DFT results

formula & space group & system & functional & remark & result \\
\hline
ZrO$_2$ & No. 14 & monoclinic baddeleyite phase, a < b < c, β = 99°, [001] tension, all other stress components relaxed & r2SCAN & past the peak, where the crystal may have given way & volume change at 8.4% tensile strain 4.6 % \\
CoAl & Pm-3m & in compression along [100], other stresses relaxed & r2SCAN & run without spin, though a magnetic state lies lower at the highest stress & ΔV/V$_0$ at a compressive strain of 0.8% -0.4 %; ΔV/V$_0$ at a compressive strain of 2% -1.0 %; ΔV/V$_0$ at a compressive strain of 4% -2.0 %; ΔV/V$_0$ at a compressive strain of 6% -3.0 % \\
Ru & No. 225 & under (111)[1$\bar{1}$0] shear, all other stress components relaxed & r2SCAN & past the first instability in r2SCAN & change in volume when sheared to 10.5% strain 0.5 %; change in volume when sheared to 14% strain 0.8 %; change in volume when sheared to 17.5% strain 1.3 %; change in volume when sheared to 21% strain 1.8 %; change in volume when sheared to 24.5% strain 2.3 % \\
InAs & No. 216 & biaxial tension, ε$_{xx}$ = ε$_{yy}$, σ$_{zz}$ = 0, z ⊥ (100) & r2SCAN & - & ΔV/V$_0$ at 12% biaxial strain 6.8 %; ΔV/V$_0$ at 14% biaxial strain 7.1 %; ΔV/V$_0$ at 16% biaxial strain 7.1 %; ΔV/V$_0$ at 18% biaxial strain 6.1 %; ΔV/V$_0$ at 20% biaxial strain 3.9 %; ΔV/V$_0$ at 21% biaxial strain 2.2 % \\
Y2O3 & Ia-3 & bixbyite-type structure, in tension along [110], other stresses relaxed & r2SCAN & - & volume change at 1% tensile strain 0.4 %; volume change at 2.5% tensile strain 1.0 %; volume change at 5% tensile strain 1.9 %; volume change at 7.5% tensile strain 2.7 %; volume change at 10% tensile strain 3.6 %; volume change at 12.5% tensile strain 4.3 % \\
GeTe & No. 160 & polar rhombohedral phase, resolved shear on (01$\bar{1}$$\bar{1}$) in [10$\bar{1}$1], other stresses zero & r2SCAN & past the peak, where the crystal may have given way & change in volume when sheared to 4.4% strain -0.9 % \\
AlN & No. 186 & ordered substitutional alloy with Y occupying 1/4 of the Al sites, wurtzite, charge-neutral Al$_3$YN$_4$ supercell, space group P3m1, Y occupying entire (0001) planes, uniaxial tension along [0001], other stress components relaxed & r2SCAN & the cell distorts with no load, and only one orientation of that was followed; a plane has slipped, so the cell is no longer wurtzite & volume change at 1% tensile strain 0.6 %; volume change at 2.5% tensile strain 1.6 %; volume change at 5% tensile strain 3.4 %; volume change at 7.5% tensile strain 5.2 %; volume change at 10% tensile strain 7.4 %; volume change at 12.5% tensile strain 9.6 % \\
LiTaO$_3$ & No. 161 & structure type LiNbO$_3$, equal biaxial tensile strain parallel to (0001), stress-free along the normal & r2SCAN & the structure may change to another form before the highest stress; past the first instability in r2SCAN & ΔV/V$_0$ at 14.5% biaxial strain 25.8 %; ΔV/V$_0$ at 15% biaxial strain 26.5 %; ΔV/V$_0$ at 16% biaxial strain 28.4 %; ΔV/V$_0$ at 18% biaxial strain 31.2 %; ΔV/V$_0$ at 20% biaxial strain 34.5 %; ΔV/V$_0$ at 22% biaxial strain 38.3 % \\
NaCl & No. 225 & under (001)[110] shear, all other stress components relaxed & r2SCAN & - & change in volume when sheared to 21% strain -0.3 %; change in volume when sheared to 24.5% strain -0.3 %; change in volume when sheared to 28% strain -0.3 %; change in volume when sheared to 31.5% strain -0.3 %; change in volume when sheared to 35% strain -0.2 % \\
Pd$_2$Si & No. 189 & Fe$_2$P structure, under uniaxial tensile stress along [0001] & r2SCAN & past the first instability in r2SCAN & volume change at 42.5% tensile strain 20.0 %; volume change at 45% tensile strain 21.8 %; volume change at 47.5% tensile strain 23.5 %; volume change at 50% tensile strain 25.1 % \\
MoP & No. 187 & WC-type, (10$\bar{1}$0)[$\bar{1}$2$\bar{1}$0] shear, other stress components relaxed & r2SCAN & - & change in volume when sheared to 21% strain 0.6 %; change in volume when sheared to 22.8% strain 0.6 %; change in volume when sheared to 24.5% strain 0.6 % \\
ZrC & Fm-3m & in shear on (111) along [11-2], other stresses relaxed & r2SCAN & past the first instability in r2SCAN & change in volume when sheared to 38.5% strain 11.8 %; change in volume when sheared to 42% strain 13.8 %; change in volume when sheared to 45.5% strain 15.9 %; change in volume when sheared to 49% strain 18.1 %; change in volume when sheared to 52.5% strain 20.1 % \\